Relaxed structures from a DFT study of Ni substituting for Al at the (112)[1-10] symmetric tilt grain boundary in θ-CuAl2

They can include metastable forms and reference structures, such as a clean host or a free molecule. Learned potentials proposed many of the starting structures, and made any amorphous part.

A periodic cell (Al91Cu46Ni), relaxed in r2SCAN with the first 26 atoms held:
138
Lattice="8.4873 4.8752 0 0 9.7504 0 0 0 24.1337" pbc="T T T"
Cu 2.206 10.492 0.028
Al 5.259 6.214 0.235
Cu 5.397 8.657 0.212
Al 5.373 11.349 0.301
Al 1.018 3.475 0.866
Al 1.043 8.431 1.056
Cu 7.33 7.245 1.544
Cu 3.241 7.186 1.645
Cu 7.439 12.091 1.563
Cu 3.236 2.311 1.651
Al 3.938 4.649 1.85
Al 6.684 4.675 1.794
Al 3.839 9.618 1.832
Al 6.823 9.653 1.849
Cu 1.075 7.252 22.241
Cu 5.279 7.357 22.188
Al 4.603 9.841 22.171
Cu 5.276 12.266 22.185
Cu 1.073 2.346 22.286
Al 7.438 8.477 22.813
Al 7.352 13.242 23.09
Al 3.236 3.047 23.456
Al 3.141 7.976 23.458
Al 8.261 5.855 23.911
Al 8.46 10.733 23.936
Cu 2.489 5.522 24.067
Al 1.084 1.114 2.411
Al 1.126 5.887 2.398
Al 5.323 7.307 3.086
Al 5.347 12.138 3.077
Cu 7.448 6.053 3.747
Al 2.421 3.548 3.831
Cu 3.228 6.018 3.808
Al 2.442 8.421 3.827
Al 8.249 8.44 3.795
Cu 3.225 10.912 3.829
Cu 7.487 10.94 3.8
Al 8.256 13.34 3.773
Al 5.349 4.748 4.465
Al 5.355 9.626 4.47
Al 1.097 1.254 5.221
Al 1.115 6.117 5.23
Al 4.002 2.407 5.904
Cu 3.224 4.833 5.898
Cu 7.48 4.867 5.852
Al 3.999 7.278 5.888
Al 6.716 7.301 5.875
Cu 3.235 9.729 5.893
Cu 7.475 9.743 5.879
Al 6.715 12.191 5.882
Al 1.102 8.478 6.508
Al 1.114 3.594 6.558
Al 5.356 4.941 7.286
Al 5.365 9.826 7.313
Al 8.29 11.061 7.931
Cu 3.246 3.665 8.002
Al 2.459 6.11 7.968
Al 8.252 6.14 7.966
Cu 3.252 8.523 7.966
Cu 7.512 8.539 7.955
Al 2.46 10.994 7.995
Cu 7.451 13.474 7.984
Al 5.369 7.277 8.569
Al 5.389 12.187 8.641
Al 1.137 8.674 9.235
Al 1.118 3.789 9.399
Al 6.831 9.892 9.867
Al 4.009 9.757 9.977
Cu 3.266 2.42 10.123
Al 3.814 4.849 10.116
Cu 3.173 7.299 10.106
Cu 7.446 7.378 10.146
Cu 7.522 12.236 10.152
Al 7.205 4.912 10.254
Al 1.214 1.353 10.991
Al 1.057 6.239 11.093
Al 5.369 6.678 11.284
Al 5.347 11.676 11.383
Ni 0.85 8.794 11.534
Al 8.382 8.742 11.912
Cu 5.785 9.144 11.916
Al 3.187 8.39 12.282
Al 3.12 3.263 12.4
Cu 3.25 5.928 12.405
Cu 7.033 13.335 12.356
Al 7.543 6.035 12.928
Al 7.346 10.947 13.224
Cu 1.026 2.507 13.621
Al 5.074 4.883 13.619
Cu 1.018 7.352 13.572
Cu 5.209 7.362 13.646
Al 1.628 9.863 13.714
Cu 5.228 12.233 13.749
Al 1.55 4.956 13.832
Al 4.442 9.918 13.963
Al 7.325 8.513 14.497
Al 7.404 13.498 14.688
Al 3.122 7.263 15.082
Al 3.115 2.429 15.161
Al 0.24 1.253 15.825
Cu 1 3.667 15.85
Cu 1.056 8.54 15.822
Cu 5.215 3.714 15.896
Al 6.011 6.149 15.875
Al 0.233 6.157 15.855
Cu 5.226 8.533 15.872
Al 6.028 11.03 15.906
Al 3.117 4.986 16.529
Al 3.124 9.825 16.523
Al 7.354 8.495 17.291
Al 7.365 13.368 17.369
Al 1.77 2.433 17.929
Cu 1 4.873 17.929
Al 1.773 7.313 17.928
Cu 1.006 9.75 17.921
Cu 5.239 4.901 17.985
Al 4.483 7.337 17.968
Cu 5.244 9.776 17.97
Al 4.473 12.215 17.973
Al 7.375 6.16 18.59
Al 7.372 11.008 18.602
Al 3.126 4.839 19.368
Al 3.126 9.707 19.355
Cu 1.004 1.214 20.013
Al 0.206 3.589 19.998
Cu 0.995 6.091 20.01
Al 0.217 8.477 20.008
Al 6.034 3.662 20.059
Cu 5.258 6.132 20.058
Al 6.027 8.546 20.062
Cu 5.253 10.989 20.071
Al 3.126 2.485 20.692
Al 3.127 7.371 20.686
Al 7.383 5.944 21.378
Al 7.391 10.929 21.401
Al 1.725 4.744 21.911
Al 1.753 9.651 21.925
Al 4.539 4.926 22.082

A periodic cell (Al91Cu46Ni), relaxed in r2SCAN with the first 26 atoms held:
138
Lattice="8.4873 4.8752 0 0 9.7504 0 0 0 24.1337" pbc="T T T"
Cu 2.206 10.492 0.028
Al 5.259 6.214 0.235
Cu 5.397 8.657 0.212
Al 5.373 11.349 0.301
Al 1.018 3.475 0.866
Al 1.043 8.431 1.056
Cu 7.33 7.245 1.544
Cu 3.241 7.186 1.645
Cu 7.439 12.091 1.563
Cu 3.236 2.311 1.651
Al 3.938 4.649 1.85
Al 6.684 4.675 1.794
Al 3.839 9.618 1.832
Al 6.823 9.653 1.849
Cu 1.075 7.252 22.241
Cu 5.279 7.357 22.188
Al 4.603 9.841 22.171
Cu 5.276 12.266 22.185
Cu 1.073 2.346 22.286
Al 7.438 8.477 22.813
Al 7.352 13.242 23.09
Al 3.236 3.047 23.456
Al 3.141 7.976 23.458
Al 8.261 5.855 23.911
Al 8.46 10.733 23.936
Cu 2.489 5.522 24.067
Al 1.086 1.113 2.415
Al 1.126 5.886 2.403
Al 5.321 7.295 3.098
Al 5.345 12.13 3.082
Al 2.422 3.54 3.836
Cu 3.226 6.008 3.82
Cu 7.45 6.044 3.75
Al 2.441 8.411 3.834
Al 8.246 8.431 3.799
Cu 3.225 10.899 3.841
Cu 7.484 10.93 3.808
Al 8.251 13.331 3.781
Al 5.349 4.739 4.476
Al 5.35 9.615 4.482
Al 1.094 1.236 5.231
Al 1.112 6.104 5.24
Al 3.993 2.392 5.918
Cu 3.225 4.819 5.916
Cu 7.474 4.858 5.862
Al 3.994 7.258 5.909
Al 6.707 7.286 5.887
Cu 3.227 9.703 5.917
Cu 7.468 9.722 5.889
Al 6.708 12.175 5.887
Al 1.095 8.457 6.537
Al 1.103 3.578 6.56
Al 5.355 4.985 7.307
Al 5.349 9.763 7.331
Al 8.281 11.042 7.937
Cu 3.242 3.653 8.027
Al 2.457 6.079 8.007
Al 8.252 6.139 7.974
Cu 3.228 8.482 7.99
Cu 7.478 8.511 7.972
Al 2.442 10.973 7.991
Cu 7.457 13.437 7.981
Al 5.356 12.146 8.631
Al 5.339 7.26 8.857
Al 1.105 8.702 9.312
Al 1.092 3.712 9.366
Al 6.794 9.898 9.847
Al 6.722 5.014 9.948
Al 3.918 9.707 10.004
Cu 3.227 2.379 10.123
Cu 3.161 7.285 10.137
Al 3.887 4.83 10.153
Cu 7.438 7.379 10.231
Cu 7.415 12.291 10.222
Al 1.025 6.155 10.773
Al 1.167 1.403 11.039
Ni 5.304 6.36 11.348
Al 5.254 11.523 11.412
Al 0.301 8.764 11.846
Cu 5.796 8.881 11.761
Al 8.441 8.818 11.908
Cu 6.367 3.995 12.111
Cu 3.047 5.931 12.284
Al 3.288 8.332 12.31
Al 3.084 3.237 12.381
Al 7.311 6.285 12.73
Al 7.464 11.15 13.002
Cu 0.99 2.485 13.608
Cu 1.179 7.373 13.626
Al 4.749 5.011 13.733
Cu 5.243 7.423 13.687
Cu 5.246 12.289 13.73
Al 1.647 4.942 13.912
Al 1.866 9.942 13.856
Al 4.626 9.941 13.85
Al 7.418 13.624 14.442
Al 7.362 8.668 14.46
Al 3.135 2.487 15.131
Al 3.177 7.316 15.149
Al 0.229 1.285 15.813
Al 0.244 6.193 15.843
Cu 1.036 8.588 15.799
Cu 0.999 3.678 15.86
Cu 5.258 3.747 15.861
Al 6.026 6.201 15.862
Cu 5.265 8.607 15.858
Al 6.066 11.088 15.87
Al 3.13 4.994 16.523
Al 3.142 9.88 16.511
Al 7.372 8.525 17.285
Al 7.388 13.403 17.26
Al 1.785 2.454 17.93
Cu 1.013 4.901 17.932
Al 1.778 7.34 17.915
Al 4.498 7.369 17.948
Cu 1.015 9.774 17.907
Al 4.493 12.244 17.949
Cu 5.254 4.924 17.955
Cu 5.26 9.815 17.954
Al 7.383 6.172 18.575
Al 7.384 11.059 18.584
Al 3.133 9.723 19.343
Al 3.135 4.845 19.361
Cu 1.006 1.225 20.009
Al 0.205 3.606 19.99
Al 6.035 3.672 20.04
Cu 1.005 6.109 20.009
Cu 5.261 6.143 20.043
Al 0.217 8.493 19.988
Al 6.028 8.56 20.057
Cu 5.259 11.003 20.062
Al 3.129 2.494 20.686
Al 3.133 7.385 20.68
Al 7.384 5.943 21.371
Al 7.394 10.927 21.395
Al 1.725 4.747 21.909
Al 1.753 9.654 21.921
Al 4.547 4.926 22.073

A periodic cell (Al91Cu46Ni), relaxed in r2SCAN with the first 26 atoms held:
138
Lattice="8.4873 4.8752 0 0 9.7504 0 0 0 24.1337" pbc="T T T"
Cu 2.206 10.492 0.028
Al 5.259 6.214 0.235
Cu 5.397 8.657 0.212
Al 5.373 11.349 0.301
Al 1.018 3.475 0.866
Al 1.043 8.431 1.056
Cu 7.33 7.245 1.544
Cu 3.241 7.186 1.645
Cu 7.439 12.091 1.563
Cu 3.236 2.311 1.651
Al 3.938 4.649 1.85
Al 6.684 4.675 1.794
Al 3.839 9.618 1.832
Al 6.823 9.653 1.849
Cu 1.075 7.252 22.241
Cu 5.279 7.357 22.188
Al 4.603 9.841 22.171
Cu 5.276 12.266 22.185
Cu 1.073 2.346 22.286
Al 7.438 8.477 22.813
Al 7.352 13.242 23.09
Al 3.236 3.047 23.456
Al 3.141 7.976 23.458
Al 8.261 5.855 23.911
Al 8.46 10.733 23.936
Cu 2.489 5.522 24.067
Al 1.08 1.112 2.409
Al 1.126 5.884 2.395
Al 5.318 7.303 3.088
Al 5.342 12.134 3.076
Cu 7.439 6.05 3.745
Al 2.416 3.544 3.824
Cu 3.225 6.014 3.816
Al 2.438 8.416 3.827
Al 8.241 8.434 3.793
Cu 3.216 10.905 3.833
Cu 7.482 10.934 3.795
Al 8.247 13.336 3.771
Al 5.335 4.746 4.468
Al 5.342 9.623 4.471
Al 1.084 1.244 5.218
Al 1.103 6.093 5.217
Cu 7.457 4.868 5.846
Al 3.985 2.4 5.899
Cu 3.204 4.827 5.91
Al 3.972 7.279 5.914
Al 6.685 7.293 5.867
Cu 3.218 9.718 5.911
Cu 7.465 9.727 5.875
Al 6.688 12.178 5.861
Al 1.091 8.45 6.448
Al 1.085 3.566 6.537
Al 5.328 4.941 7.305
Al 5.344 9.809 7.299
Al 8.264 11.036 7.913
Cu 7.421 13.451 7.945
Cu 3.218 3.633 7.993
Al 2.464 6.105 7.992
Al 8.181 6.137 7.995
Cu 7.449 8.514 7.958
Cu 3.243 8.556 8.029
Al 2.47 10.98 8.026
Al 5.303 7.265 8.61
Al 5.359 12.166 8.608
Al 1.058 8.818 9.1
Al 1.073 3.572 9.304
Al 6.702 9.9 9.819
Cu 3.263 2.406 10.134
Al 3.855 4.861 10.096
Al 6.66 4.91 10.113
Cu 7.542 12.288 10.13
Cu 3.026 7.332 10.157
Cu 7.347 7.333 10.209
Al 3.705 9.7 10.429
Al 1.036 5.961 10.511
Al 1.151 1.404 11.001
Al 5.147 6.918 11.342
Al 5.38 11.74 11.362
Al 1.074 8.527 11.587
Al 8.451 8.772 11.854
Cu 5.941 9.197 11.984
Cu 3.059 5.974 12.321
Cu 7.111 13.408 12.31
Al 3.115 3.309 12.379
Ni 3.341 8.43 12.515
Al 7.462 6.13 12.812
Al 7.402 11.024 13.199
Cu 1.05 2.465 13.582
Al 4.984 4.963 13.587
Cu 1.039 7.385 13.691
Cu 5.353 7.393 13.703
Cu 5.262 12.301 13.724
Al 1.885 9.878 13.828
Al 1.54 4.958 13.856
Al 4.556 9.918 13.903
Al 7.401 8.561 14.483
Al 7.425 13.607 14.655
Al 3.193 7.365 14.957
Al 3.15 2.452 15.127
Al 0.275 1.264 15.816
Cu 1.036 3.667 15.849
Cu 5.227 3.75 15.87
Al 0.233 6.179 15.883
Al 6.037 6.175 15.87
Cu 1.066 8.564 15.858
Cu 5.293 8.574 15.891
Al 6.039 11.073 15.889
Al 3.137 5.069 16.481
Al 3.159 9.842 16.529
Al 7.395 8.512 17.296
Al 7.378 13.392 17.352
Al 1.788 2.446 17.933
Cu 1.031 4.894 17.923
Al 1.802 7.333 17.945
Cu 1.024 9.766 17.935
Cu 5.25 4.921 17.968
Al 4.506 7.36 17.961
Cu 5.27 9.8 17.972
Al 4.494 12.239 17.959
Al 7.388 6.171 18.593
Al 7.393 11.032 18.598
Al 3.14 4.84 19.356
Al 3.143 9.716 19.359
Cu 1.014 1.223 20.018
Al 0.212 3.6 19.986
Cu 1.009 6.096 20.014
Al 0.222 8.483 20.012
Al 6.038 3.671 20.051
Cu 5.266 6.139 20.053
Al 6.036 8.554 20.067
Cu 5.262 11 20.068
Al 3.132 2.494 20.691
Al 3.134 7.375 20.686
Al 7.388 5.948 21.378
Al 7.397 10.928 21.4
Al 1.73 4.744 21.91
Al 1.756 9.654 21.928
Al 4.547 4.926 22.08

A periodic cell (Al91Cu46Ni), relaxed in r2SCAN with the first 26 atoms held:
138
Lattice="8.4873 4.8752 0 0 9.7504 0 0 0 24.1337" pbc="T T T"
Cu 2.206 10.492 0.028
Al 5.259 6.214 0.235
Cu 5.397 8.657 0.212
Al 5.373 11.349 0.301
Al 1.018 3.475 0.866
Al 1.043 8.431 1.056
Cu 7.33 7.245 1.544
Cu 3.241 7.186 1.645
Cu 7.439 12.091 1.563
Cu 3.236 2.311 1.651
Al 3.938 4.649 1.85
Al 6.684 4.675 1.794
Al 3.839 9.618 1.832
Al 6.823 9.653 1.849
Cu 1.075 7.252 22.241
Cu 5.279 7.357 22.188
Al 4.603 9.841 22.171
Cu 5.276 12.266 22.185
Cu 1.073 2.346 22.286
Al 7.438 8.477 22.813
Al 7.352 13.242 23.09
Al 3.236 3.047 23.456
Al 3.141 7.976 23.458
Al 8.261 5.855 23.911
Al 8.46 10.733 23.936
Cu 2.489 5.522 24.067
Al 1.079 1.114 2.414
Al 1.123 5.888 2.403
Al 5.317 7.292 3.099
Al 5.34 12.127 3.081
Al 2.412 3.536 3.835
Cu 3.22 5.999 3.824
Cu 7.443 6.04 3.753
Al 2.432 8.404 3.829
Al 8.239 8.427 3.807
Cu 3.211 10.897 3.839
Cu 7.477 10.923 3.81
Al 8.244 13.326 3.778
Al 5.335 4.732 4.471
Al 5.337 9.609 4.483
Al 1.083 1.232 5.234
Al 1.098 6.088 5.24
Al 3.971 2.377 5.924
Cu 3.199 4.805 5.925
Cu 7.461 4.851 5.859
Al 3.977 7.245 5.91
Al 6.707 7.282 5.894
Cu 3.212 9.69 5.908
Cu 7.454 9.713 5.893
Al 6.685 12.161 5.88
Al 1.087 8.438 6.526
Al 1.069 3.572 6.6
Al 5.325 4.904 7.292
Al 5.345 9.781 7.329
Cu 7.46 13.402 7.948
Cu 3.176 3.623 8.028
Al 2.406 6.07 8.009
Al 8.247 6.139 7.976
Cu 3.216 8.478 7.995
Cu 7.46 8.531 8.008
Al 2.437 10.944 8.003
Al 8.231 11.02 7.957
Al 5.348 7.244 8.631
Al 5.339 12.127 8.631
Al 1.094 8.686 9.312
Al 1.038 3.711 9.501
Al 6.65 4.957 9.844
Al 4.056 9.691 9.974
Cu 3.205 2.348 10.126
Al 3.816 4.793 10.114
Cu 3.15 7.268 10.128
Al 7.006 9.864 10.054
Cu 7.392 7.318 10.236
Cu 7.421 12.324 10.222
Al 1.014 6.101 10.923
Al 1.138 1.536 11.184
Al 5.269 6.638 11.365
Al 5.244 11.614 11.377
Al 0.258 8.829 11.817
Ni 8.396 8.905 11.928
Cu 5.824 9.085 11.962
Cu 6.32 4.13 12.108
Al 3.224 8.451 12.282
Al 3.082 3.313 12.367
Cu 3.091 6.012 12.364
Al 7.461 11.106 12.848
Al 7.441 6.315 12.897
Cu 1.054 2.503 13.63
Cu 1.147 7.425 13.599
Al 1.379 4.956 13.671
Cu 5.221 7.417 13.7
Cu 5.276 12.311 13.709
Al 4.67 4.992 13.88
Al 1.814 9.958 13.864
Al 4.537 9.988 13.928
Al 7.369 8.706 14.336
Al 7.42 13.565 14.43
Al 3.151 2.517 15.124
Al 3.16 7.328 15.137
Al 0.237 1.325 15.812
Cu 1.028 3.735 15.808
Al 0.293 6.201 15.813
Cu 1.038 8.602 15.801
Cu 5.284 3.736 15.887
Al 6.052 6.221 15.883
Cu 5.285 8.624 15.854
Al 6.103 11.092 15.879
Al 3.154 5.022 16.522
Al 3.156 9.898 16.515
Al 7.399 8.544 17.229
Al 7.407 13.41 17.268
Al 1.787 2.476 17.907
Cu 1.029 4.912 17.913
Al 1.788 7.353 17.91
Al 4.502 7.374 17.947
Cu 1.026 9.796 17.897
Cu 5.274 4.932 17.969
Cu 5.278 9.816 17.958
Al 4.504 12.249 17.956
Al 7.393 6.198 18.571
Al 7.399 11.06 18.578
Al 3.142 9.727 19.344
Al 3.148 4.854 19.357
Cu 1.015 1.234 20.002
Al 0.213 3.615 19.976
Al 6.049 3.678 20.049
Cu 1.014 6.111 20.001
Cu 5.271 6.151 20.048
Al 0.226 8.498 19.983
Al 6.036 8.564 20.058
Cu 5.268 11.006 20.062
Al 3.134 2.499 20.683
Al 3.138 7.391 20.68
Al 7.393 5.944 21.369
Al 7.402 10.93 21.391
Al 1.728 4.749 21.905
Al 1.753 9.657 21.92
Al 4.55 4.927 22.074

A periodic cell (Al91Cu46Ni), relaxed in r2SCAN with the first 26 atoms held:
138
Lattice="8.4873 4.8752 0 0 9.7504 0 0 0 24.1337" pbc="T T T"
Cu 2.206 10.492 0.028
Al 5.259 6.214 0.235
Cu 5.397 8.657 0.212
Al 5.373 11.349 0.301
Al 1.018 3.475 0.866
Al 1.043 8.431 1.056
Cu 7.33 7.245 1.544
Cu 3.241 7.186 1.645
Cu 7.439 12.091 1.563
Cu 3.236 2.311 1.651
Al 3.938 4.649 1.85
Al 6.684 4.675 1.794
Al 3.839 9.618 1.832
Al 6.823 9.653 1.849
Cu 1.075 7.252 22.241
Cu 5.279 7.357 22.188
Al 4.603 9.841 22.171
Cu 5.276 12.266 22.185
Cu 1.073 2.346 22.286
Al 7.438 8.477 22.813
Al 7.352 13.242 23.09
Al 3.236 3.047 23.456
Al 3.141 7.976 23.458
Al 8.261 5.855 23.911
Al 8.46 10.733 23.936
Cu 2.489 5.522 24.067
Al 1.084 1.114 2.415
Al 1.132 5.888 2.402
Al 5.323 7.305 3.096
Al 5.345 12.134 3.083
Al 2.424 3.544 3.835
Cu 3.235 6.015 3.825
Cu 7.447 6.049 3.752
Al 2.442 8.417 3.84
Al 8.248 8.438 3.802
Cu 3.221 10.903 3.837
Cu 7.491 10.938 3.804
Al 8.252 13.339 3.782
Al 5.352 4.742 4.475
Al 5.353 9.624 4.483
Al 1.096 1.244 5.233
Al 1.117 6.121 5.24
Al 4.002 2.399 5.911
Cu 3.228 4.831 5.922
Cu 7.474 4.865 5.865
Al 3.994 7.274 5.921
Al 6.717 7.307 5.887
Cu 3.232 9.712 5.915
Cu 7.474 9.745 5.887
Al 6.704 12.182 5.89
Al 1.092 3.593 6.544
Al 1.112 8.468 6.557
Al 5.357 4.912 7.322
Al 5.354 9.878 7.322
Al 8.271 6.183 7.937
Cu 3.232 3.637 8.005
Al 2.458 6.101 8.009
Cu 3.254 8.537 8.024
Cu 7.456 8.578 7.996
Al 2.455 10.97 7.988
Al 8.254 11.041 7.972
Cu 7.482 13.423 7.964
Al 5.361 7.276 8.636
Al 5.34 12.156 8.847
Al 1.095 3.726 9.329
Al 1.115 8.74 9.348
Al 6.797 5.028 9.873
Al 6.719 9.948 9.95
Cu 3.153 2.382 10.098
Al 3.933 4.761 10.095
Cu 3.232 7.291 10.124
Cu 7.414 7.429 10.221
Al 3.885 9.766 10.162
Cu 7.453 12.321 10.215
Al 1.061 6.201 10.702
Al 1.114 1.408 11.062
Al 5.323 6.647 11.402
Ni 5.249 11.326 11.372
Al 0.187 3.945 11.873
Cu 6.097 4.019 11.944
Al 0.154 8.8 11.888
Cu 6.205 8.951 12.078
Cu 3.061 5.859 12.204
Al 3.139 8.291 12.347
Al 3.297 3.1 12.355
Al 7.319 11.211 12.668
Al 7.433 6.191 13.081
Cu 1.089 2.505 13.623
Cu 1.077 7.294 13.594
Cu 5.24 7.417 13.732
Al 4.602 9.993 13.699
Cu 5.283 12.301 13.739
Al 4.663 4.994 13.866
Al 1.814 9.918 13.871
Al 1.793 4.911 13.965
Al 7.38 8.776 14.426
Al 7.402 13.479 14.438
Al 3.16 2.472 15.145
Al 3.146 7.317 15.143
Al 0.23 1.27 15.815
Al 0.235 6.162 15.828
Cu 1.025 8.555 15.8
Cu 5.244 8.63 15.846
Cu 0.99 3.661 15.86
Cu 5.277 3.718 15.886
Al 6.042 6.213 15.876
Al 6.037 11.061 15.863
Al 3.137 4.993 16.53
Al 3.13 9.861 16.508
Al 7.36 8.522 17.264
Al 7.39 13.387 17.273
Al 1.784 2.441 17.923
Cu 1.014 4.889 17.927
Al 1.775 7.327 17.919
Cu 1.007 9.762 17.906
Cu 5.257 4.926 17.955
Al 4.491 7.368 17.95
Cu 5.25 9.806 17.958
Al 4.495 12.239 17.957
Al 7.381 6.175 18.576
Al 7.382 11.038 18.584
Al 3.126 9.717 19.343
Al 3.138 4.84 19.363
Cu 1.001 1.222 20.006
Al 0.199 3.602 19.986
Al 6.039 3.672 20.044
Cu 1.005 6.1 20.008
Cu 5.259 6.139 20.045
Al 0.218 8.486 19.992
Al 6.022 8.555 20.055
Cu 5.26 11 20.063
Al 3.127 2.489 20.685
Al 3.133 7.381 20.679
Al 7.382 5.939 21.372
Al 7.396 10.928 21.395
Al 1.726 4.744 21.909
Al 1.755 9.654 21.92
Al 4.554 4.926 22.077

A periodic cell (Al91Cu46Ni), relaxed in r2SCAN with the first 26 atoms held:
138
Lattice="8.4873 4.8752 0 0 9.7504 0 0 0 24.1337" pbc="T T T"
Cu 2.206 10.492 0.028
Al 5.259 6.214 0.235
Cu 5.397 8.657 0.212
Al 5.373 11.349 0.301
Al 1.018 3.475 0.866
Al 1.043 8.431 1.056
Cu 7.33 7.245 1.544
Cu 3.241 7.186 1.645
Cu 7.439 12.091 1.563
Cu 3.236 2.311 1.651
Al 3.938 4.649 1.85
Al 6.684 4.675 1.794
Al 3.839 9.618 1.832
Al 6.823 9.653 1.849
Cu 1.075 7.252 22.241
Cu 5.279 7.357 22.188
Al 4.603 9.841 22.171
Cu 5.276 12.266 22.185
Cu 1.073 2.346 22.286
Al 7.438 8.477 22.813
Al 7.352 13.242 23.09
Al 3.236 3.047 23.456
Al 3.141 7.976 23.458
Al 8.261 5.855 23.911
Al 8.46 10.733 23.936
Cu 2.489 5.522 24.067
Al 1.078 1.111 2.411
Al 1.123 5.888 2.397
Al 5.318 7.295 3.091
Al 5.337 12.128 3.077
Cu 7.44 6.04 3.749
Al 2.413 3.54 3.829
Cu 3.221 6.007 3.818
Al 2.43 8.412 3.827
Al 8.239 8.427 3.793
Cu 3.207 10.902 3.839
Cu 7.474 10.932 3.798
Al 8.241 13.33 3.778
Al 5.336 4.734 4.469
Al 5.328 9.615 4.471
Al 1.075 1.232 5.23
Al 1.097 6.102 5.226
Al 3.969 2.385 5.921
Cu 3.207 4.817 5.912
Cu 7.455 4.846 5.862
Al 3.966 7.262 5.912
Al 6.684 7.28 5.863
Cu 3.201 9.703 5.913
Cu 7.444 9.721 5.863
Al 6.68 12.163 5.877
Al 1.074 3.583 6.549
Al 1.082 8.448 6.529
Al 5.33 4.908 7.296
Al 5.32 9.801 7.317
Cu 7.443 8.53 7.94
Al 8.266 11.02 7.919
Cu 3.192 3.637 8.009
Al 2.433 6.087 8.005
Al 8.229 6.127 7.953
Cu 3.201 8.502 8.007
Al 2.415 10.976 8.01
Cu 7.45 13.387 7.968
Al 5.303 7.241 8.62
Al 5.318 12.151 8.665
Al 1.081 8.638 9.31
Al 1.043 3.775 9.362
Al 6.674 4.936 9.885
Al 6.75 9.911 9.85
Al 3.927 9.746 10.017
Al 3.789 4.825 10.139
Cu 7.347 7.347 10.11
Cu 3.158 2.425 10.161
Cu 3.162 7.273 10.154
Cu 7.428 12.266 10.257
Al 1.096 1.407 10.999
Al 1.052 6.095 10.999
Al 5.308 6.602 11.424
Al 5.168 11.667 11.428
Al 0.286 8.805 11.824
Al 8.324 8.65 11.862
Cu 5.79 9.123 11.891
Cu 6.387 4.072 12.153
Al 3.245 8.449 12.31
Al 2.875 3.495 12.425
Cu 3.053 6.028 12.486
Al 7.441 11.178 12.883
Al 7.415 6.151 13.18
Ni 0.94 5 13.476
Cu 1.189 7.447 13.597
Cu 1.004 2.481 13.65
Cu 5.279 7.466 13.714
Cu 5.269 12.315 13.756
Al 4.726 4.992 13.868
Al 1.831 9.957 13.885
Al 4.576 9.993 13.945
Al 7.411 8.758 14.476
Al 7.429 13.493 14.51
Al 3.153 2.495 15.126
Al 3.189 7.308 15.123
Al 0.406 6.134 15.672
Al 0.247 1.303 15.844
Cu 1.073 3.71 15.798
Cu 1.061 8.583 15.819
Cu 5.274 3.735 15.917
Al 6.049 6.217 15.911
Cu 5.306 8.63 15.883
Al 6.15 11.106 15.933
Al 3.166 5.007 16.535
Al 3.168 9.883 16.528
Al 7.419 8.536 17.272
Al 7.415 13.403 17.296
Al 1.795 2.471 17.908
Cu 1.034 4.906 17.9
Al 1.781 7.332 17.9
Cu 1.034 9.782 17.909
Cu 5.278 4.93 17.989
Al 4.5 7.373 17.958
Cu 5.28 9.811 17.983
Al 4.505 12.243 17.975
Al 7.401 6.188 18.584
Al 7.408 11.051 18.584
Al 3.149 4.847 19.362
Al 3.147 9.72 19.356
Cu 1.022 1.228 20.006
Al 0.222 3.61 19.972
Cu 1.018 6.104 19.996
Al 0.233 8.492 19.988
Al 6.056 3.677 20.061
Cu 5.274 6.151 20.056
Al 6.046 8.561 20.068
Cu 5.271 11.006 20.073
Al 3.134 2.496 20.689
Al 3.135 7.386 20.684
Al 7.397 5.945 21.372
Al 7.407 10.929 21.394
Al 1.731 4.749 21.904
Al 1.75 9.654 21.925
Al 4.552 4.926 22.078
